First-principles data

Formula; Case; Functional; Remark; Hole optical effective mass along c from the rigid bands of the pristine host at equal carrier density [m_e]; m_opt,⊥c of the pristine host under rigid-band hole doping to the same carrier concentration [m_e]
Tl-doped Si3Ge (P-4m2, 1.5×10²¹ cm⁻³, 4.17% of Si sites substituted); ordered alloy, neutral dopant supercell, mm2 site bonded to 2 Si and 2 Ge, cell not relaxed after doping (undoped r2SCAN lattice), no spin-orbit; TASK on r2SCAN geometries; "the same calculation in HSE06 missed its lab check; another form is close in energy, and other methods may prefer it"; 0.344; 0.343